According to PBEsol, SnGe3Si2N8 (Pm) has an effective mass of electrons of 0.31 m₀.

According to PBE+D3, F2I2PbSr (R-3m) has an effective mass of electrons of 1.41 m₀.

According to r2SCAN, HfZrTi2O8 (Pmmm) (-2% biaxial strain in the (001) plane) (remark: doubtful) has an effective mass of electrons of 1.05 m₀.

According to WC, CaCl2H2Na2 (P4/mmm) has an effective mass of electrons of 0.61 m₀.

At the PBE+D3 level, ordered Ge0.5Si0.5O2 (Pmn2_1) shows an effective mass of electrons of 0.36 m₀.

At the PBEsol level, SiO2 (P6222) shows an effective mass of electrons of 0.53 m₀. When SiO2 (amorphous) is measured, the electron mass is 0.5 m_e (film, tunnelling effective mass, thermally grown thin oxide, Fowler-Nordheim tunnelling).

At the vdW-DF2 level, a sheet of MnLa2Se2Te2 shows an effective mass of electrons of 0.94 m₀.

At the r2SCAN level, LiPSe2 (Cc) (remark: doubtful) shows an effective mass of electrons of 0.39 m₀.

At the PBEsol level, Cl3CsMn (R-3m) (uniaxial [1-100] strain of +1.5%) (remark: not the ground state) shows an effective mass of electrons of 1.45 m₀.

At the PBEsol level, Li2ZnSnSe4 (I-4) (+2% biaxial strain in the (001) plane) shows an effective mass of electrons of 0.24 m₀.

At the PBE level, galena (PbS) (Fm-3m) (+2.4% uniaxial strain along [001], other dimensions held) shows an effective mass of electrons of 0.14 m₀. As measured, unstrained PbS (halite, Fm-3m) has an electron mass of 0.16 m_e (density-of-states).

According to GLLB-SC, 8H-ZnS (P63mc) (+2% biaxial strain in the (0001) plane) has an effective mass of electrons of 0.20 m₀. Measurements on unstrained ZnS (phase not stated) find an electron mass of 0.28 m_e (at Γ).